Simulation summary

PBE+D3(BJ) gives ScB<sub>5</sub>N<sub>6</sub> (P-6m2) (on the lattice of AlB5N6) an average nearest-neighbour interatomic distance of 1.526 Å and an avg. NN distance at the Sc site (3 neighbors) of 1.526 Å.